DFT results

According to PBEsol ΔSCF on r2SCAN+rVV10 geometries, a Co atom (bonded to 7 C, and to Si and Ti of the surface) of intact adsorbed CoCp(CO)2 on bare C54-TiSi2(001) (coverage 0.64 per nm²) (remark: its lab check passed, but had no case like this; the thin slab distorts; the surface is metastable, as it has a lower form; its calibration, in a metal, may not carry over; at best metastable, as a reacted form is lower; a bond of the surface opens; less sure for a transition metal in a compound) has a Co 2p3/2 binding energy (referenced to the Fermi level, calibrated to one measured line) of 779.39 eV. At the r2SCAN+rVV10 level, rock salt Al0.83Sc0.17N with Lu on 2.08% of the cation sites (stress-free, one quasi-random Al39Sc8LuN48 cell) shows an effective number of nearest neighbors of Al of 5.9, a d_mean(Al), bond length of 2.050 angstrom, an effective number of nearest neighbors of Sc of 5.9, a d_mean(Sc), bond length of 2.142 angstrom, an effective number of nearest neighbors of Lu of 5.9 and a d_mean(Lu), bond length of 2.172 angstrom. According to HSE06 (relaxed in HSE06), F interstitial in an amorphous In-Ga mixed oxide (In:Ga = 2:1 by moles of metal) (at a site where it rests at charge -1 as a fluoride ion, with F bonded to Ga at 2.19 Å, In at 2.25 Å, In at 2.32 Å, Fermi level at the conduction band minimum, against ½F2) (remark: a learned potential made the glass; not checked against measurements; one site in one model) has a ΔE_f (charge -1) of -2.73 eV. According to LAK on r2SCAN geometries, an O atom (bonded to 2 In, 1 Ga and 1 Zn; to 2 In and 2 Zn without the defect; 2.20 Å from the defect) at an O vacancy (charge 0; the missing O was bonded to 2 In and 1 Ga; nearest metals In at 1.7 Å, In at 1.8 Å, Ga at 2.2 Å, Ga at 2.9 Å and In at 3.4 Å) in amorphous InGaZnO4 of low density (5.24 g/cm³) (remark: such values missed their lab check; a learned potential made the glass) has a ¹⁷O NMR quadrupolar coupling parameter C_Q of -2.38 MHz. At the DD-PBE0 level, one absorbed water molecule (undissociated or split into a hydroxyl pair) in an amorphous oxide with cation ratio In:Ga:Zn = 4:1:1 (mean over sites beside voids) (remark: a learned potential made the glass; not checked against measurements, and a related check on crystals missed) shows an E(2 OH) − E(intact molecule) of -0.72 eV. According to r²SCAN, an O atom (bonded to 2 In and 2 Zn; 2.80 Å from the defect) at interstitial H (charge -1; as H on metal; nearest metals Zn at 1.7 Å, Zn at 1.8 Å, In at 2.4 Å, In at 3.2 Å and Ga at 3.2 Å) in amorphous In-Ga-Zn oxide (In:Ga:Zn = 4:2:3) (remark: such values missed their lab check; a learned potential made the glass; usually not the lowest form at this charge; includes a lasting rearrangement of the glass) has a ¹⁷O NMR quadrupolar coupling parameter C_Q of 2.78 MHz and an asymmetry parameter of the nuclear quadrupole interaction of 0.77. At the RPBE ΔSCF on r2SCAN+rVV10 geometries level, a surface Rh atom (bonded to 9 Rh, and to O of the adsorbate; 0.1 Å above the adsorbate-free surface's top heavy atom; one of 6 alike) beside the adsorbed product of the step O2 → O* + O* (O2 dissociates at its O-O bond) on Rh(111) (clean surface) (coverage 1.01 per nm²) (remark: the product may have lower forms) shows a Rh 3d5/2 binding energy (referenced to the Fermi level, calibrated to one measured line) of 307.13 eV and a ΔE_B(Rh 3d5/2) relative to the substrate line of -0.09 eV. According to HSE06 ΔSCF on r2SCAN+rVV10 geometries, a C atom (bonded to H, 2 C and Zr; one of 5 alike) of intact adsorbed ZrCp(NMe2)3 on amorphous HfO2 with 6.7 OH per nm² (coverage 0.84 per nm²) (remark: not checked against measurements; one small patch, and a learned potential made the glass; a bond of the surface opens) has a core-level C 1s binding-energy shift (relative to C bonded to H, 2 C and Zr in gaseous ZrCp(NMe2)3) of -0.52 eV. At the rev-vdW-DF2//r2SCAN+rVV10 level, the reaction MoCl5 → MoCl4* + Cl* at a full inhibitor layer of butanethiol (bound by BuSH + OH* → C4H9S* + H2O; 3.0 per nm²), less one molecule per cell, on hydroxylated monoclinic ZrO2(-111), with 4.5 bridging OH per nm² (1.33 nm² cell) (remark: not checked against measurements; from a constrained structure, not a true saddle; the true top may be higher) shows an E_TS relative to the separated reactants of -0.97 eV, a barrier height measured from the adsorbed state of 1.08 eV and an E_TS(inhibited) − E_TS(uninhibited), each at its best site of 1.51 eV. At the vdW-DF2 level, Si2H6 adsorbed on bare W(110) (coverage 0.88 per nm², reacted: split into 2 × SiH3 (on W), 1 Si-Si bond opened) (remark: the same calculation in r2SCAN+rVV10 missed its lab check; other products may be lower) shows an E_ads for reactive adsorption from the gas phase (negative if exothermic) of -2.88 eV. According to HSE06 ΔSCF on r2SCAN+rVV10 geometries, an N atom (in C6H20InN3; bonded to H, 2 C and In; donating an H bond to O; one of 2 alike) of reacted In(NMe2)3 (turned into C6H20InN3 (with H2 from the slab, on O)) on (101) surface of α-cristobalite SiO2 with a single-silanol density of 4.9 nm⁻² (coverage 0.61 per nm²) (remark: not checked against measurements; other products may be lower) has a core-level N 1s binding-energy shift (relative to N bonded to 2 C and In in gaseous In(NMe2)3) of 2.95 eV. At the r²SCAN level, the H–Al complex (H_i–Al_Ti) in anatase TiO2 (charge 0, C1 symmetry, atom: the defect's Al, with 6 O and 1 H as neighbours) shows a highest single-atom vibrational wavenumber with all other atoms frozen of 439 cm-1, an Einstein-oscillator wavenumber ν̃_E for one atom vibrating along its second-stiffest axis in an otherwise rigid lattice of 421 cm-1 and a ν̃_E (softest axis, all other atoms fixed) of 399 cm-1. According to ωB97M-V//r2SCAN+rVV10, EtI adsorbed on β-Si3N4(0001) with 6.0 F and 6.0 NH per nm² (coverage 0.67 per nm², intact) (remark: not checked against measurements) has an adsorption energy, negative when adsorption is favourable of -0.48 eV. According to a collision-limit estimate on PBE0-D3(BJ), the gas-phase reaction MoOCl3 → MoOCl2 + Cl (remark: not checked against measurements) has an upper-limit estimate of log10(k_∞ / s⁻¹) at T = 200 °C of -19.4, an upper-limit estimate of log10(k_∞ / s⁻¹) at T = 300 °C of -13.1 and an upper-limit estimate of log10(k_∞ / s⁻¹) at T = 400 °C of -8.7. At the r2SCAN+rVV10 level, wurtzite GaN with La on 16.7% of the cation sites ((0001) film at +1% biaxial strain, one quasi-random Ga40La8N48 cell, single domain) (remark: this method missed its lab check) shows a piezoelectric charge constant d33,f of a clamped film, perpendicular to the film plane of 3.73 pm/V. According to ωB97M(2) with measured sublimation enthalpies and rev-vdW-DF2's formation energy of the solid, the reaction ScCp2Cl(g) + 2 [Al(N(CH3)2)3]2(g) → Al3Sc(s) + AlCl(g) + 12 CH3NCH2(g) + 5 C2H2(g) + 6 H2(g) (remark: the same calculation in ωB97M-V missed its lab check) has a ΔH_rxn(298 K) of 33.28 eV. At the r2SCAN with HSE06 band edges level, a C interstitial (C_i) in β-Ga2O3 (C2/m) (remark: a lower state may be missing; the host's gap may be too narrow) shows a trap level E_t − E_v (0/2+) of 3.24 eV and a trap depth E_c − E_t (0/2+) of 0.96 eV. According to HSE06-D3//r2SCAN+rVV10, B2H6 adsorbed on Ge(100)-(2×1), with one Cl on each dimer atom (coverage 0.78 per nm², intact) (remark: not checked against measurements) has an adsorption energy, negative when adsorption is favourable of -0.20 eV. According to PBEsol, wurtzite GaN alloyed with In at 8.33% of the cation sites ((0001) film at 0% biaxial strain, one quasi-random Ga44In4N48 cell, single domain) (remark: the same calculation in r2SCAN+rVV10 missed its lab check) has a piezoelectric charge constant d33,f of a clamped film, perpendicular to the film plane of 2.19 pm/V. At the ωB97X-D3(BJ) level, gaseous NbS2⁻ (triplet, anion of: niobium disulfide) shows a harmonic vibrational frequency of mode 1 of 3 (ascending order) of 123 cm-1, a harmonic vibrational frequency of mode 2 of 3 (ascending order) of 512 cm-1 and a harmonic vibrational frequency of mode 3 of 3 (ascending order) of 522 cm-1. At the r2SCAN with HSE06 band edges level, Er replacing Hf (ErHf) in Hf1 O4 Zr1 (Cmmm) (remark: a further charge may be stable; this method missed its lab check) shows a most positive thermodynamically stable charge state of 0.00 e and a minimum stable charge q_min of -1 e. At the HISS level, a regular Si-O bond near the interface of Al2O3 on Si(001) (0.0 Å into the Si from interface 1, the upper (001) face of Si against Al2O3, total charge 0, reaction: Si-O + H2O → Si-OH + H-O) (remark: one path at one site in one model; the bonds that change differ from those named; not checked against measurements) shows a forward reaction barrier of 2.28 eV, a reverse energy barrier of 1.01 eV and an E_FS − E_IS of 1.27 eV. According to LAK on r2SCAN geometries, an O atom (bonded to 2 In, 1 Ga and 1 Zn; 2.75 Å from the defect) at interstitial H (charge +1; as a hydroxyl; nearest metals In at 2.6 Å, Ga at 2.6 Å, In at 2.7 Å, Ga at 2.8 Å and In at 2.8 Å) in a-InGaZnO (In:Ga:Zn = 2:1:1) (remark: such values missed their lab check; a learned potential made the glass) has a ¹⁷O NMR quadrupolar coupling parameter C_Q of -2.75 MHz. At the r2SCAN on r2SCAN+rVV10 geometries level, a surface Ru atom (bonded to H, 6 Al and 4 Ru, and to C and Hf of the adsorbate; 0.2 Å above the adsorbate-free surface's top heavy atom) beside reacted HfCp(NMe2)3 (split into C11H22HfN3 (on Al and Ru) and H (on Ru)) on clean (110)-oriented RuAl surface (coverage 1.00 per nm²) (remark: other products may be lower) shows a Q_Bader of Ru (ground state) of -1.39 e and a Ru Bader charge (core-hole state, incl. hole charge) of -1.35 e. At the rev-vdW-DF2 level, the reaction C2H6* → 2 CH3* on Al-terminated γ-TiAl(110) shows a length of the breaking C-C bond at the TS of 2.25 angstrom, an imaginary frequency of the transition state (magnitude, rigid slab) of 604 cm-1, a transition-state net Bader charge of the adsorbate of -0.50 e and an E_ZPE(TS) − E_ZPE(IS) of -0.14 eV. At the scalar-relativistic r2SCAN level, an isolated pair of neutral Se and Rh atoms (lowest electronic state found, classical scattering by the repulsive part of the potential, by centre-of-mass energy) (remark: not checked against measurements) shows a σ_m at 100 eV of 4.41 Å², a σ_m at 300 eV of 2.90 Å², a σ_m at 1000 eV of 1.59 Å² and a σ_m at 3000 eV of 0.837 Å². At the r2SCAN+rVV10//rev-vdW-DF2 level, the elementary step AlH(N(CH3)2)* → Al(N(CH3)2)* + H* over Mo(110) (remark: the same calculation in rev-vdW-DF2 missed its lab check; a bond is so stretched that an adsorbate may be little more than its pieces) shows a reaction barrier measured from the adsorbed reactant of 0.02 eV. According to PBE0-D3(BJ)/SMD//B3LYP-D4, In-N bond breaking by HF2⁻(aq) in InN modeled as an In(OH)2(H2O)-NHIn(OH)2(H2O) cluster (3 further explicit waters, etchant at 1 mol/L, a path on which the metal first binds the new group) (remark: this method missed its lab check; the change with temperature is unreliable; the metal has fewer neighbors than in many solids, so may react far more easily than its film; the metal may hold too few waters; ωB97M-V's barriers on metals are below measured ones; forms with a further bridge, which can be much lower, were left out) has a log10(k_Eyring/s⁻¹) per bond at 80 °C with 1 mol/L etchant of 2.3. At the r2SCAN+rVV10 level, the reaction Si-N + HCl → Si-Cl + H-N of one molecule with one Si-N bond in hydrogenated amorphous silicon carbon nitride (SiCN:H) with 39 at.% H (model composition Si36N22C28H54) (at one 1.79 Å bond picked for a low product and as typical, with the attacked Si bonded to 4 N, and the leaving N to 3 Si at angles of 112° and 127° to the bond, in the product) (remark: the glass is a bond-switching model) shows a leaving-group distance d(Si–N_lg) at the attacked Si of 3.32 angstrom, a distance between the attacked Si and the Cl of the molecule of 2.10 angstrom, an internuclear distance r from the transferred H to the Cl of the attacking molecule of 4.36 angstrom and an interatomic distance between the departing N and the migrating H of 1.01 angstrom. According to PBE0-D3(BJ)//ωB97X-D3(BJ), the gas-phase dissociative electron attachment e⁻ + Te(NHMe)2 → Te(NHMe) + NHMe⁻ (remark: not checked against measurements) has a thermodynamic threshold (T = 0 K) of 1.67 eV. According to r2SCAN+rVV10, wurtzite GaN alloyed with Sc at 8.33% of the cation sites ((0001) film at +1% biaxial strain, one quasi-random Ga44Sc4N48 cell, uniform polarization reversal through the layered hexagonal structure) (remark: this method missed its lab check; real films switch at far lower fields) has an ideal coercive field from the steepest point of the switching energy profile, forward of 36.9 MV/cm and a theoretical intrinsic coercivity from the steepest slope of the polarization-reversal path, backward of 37.0 MV/cm. According to r²SCAN, charge-compensated Y/Gd co-doped polar orthorhombic HfO2 (Pca2_1) with Y on 3.12% and Gd on 3.12% of cation sites and vacancies on 1.56% of O sites (stress-free, one quasi-random Hf30YGdO63 cell, uniform polarization reversal with oxygen crossing the cation planes, through Pbcm) (remark: the same calculation in r2SCAN+rVV10 missed its lab check; real films switch at far lower fields) has an ideal coercive field from the steepest point of the switching energy profile, forward of 19.2 MV/cm and a theoretical intrinsic coercivity from the steepest slope of the polarization-reversal path, backward of 19.1 MV/cm.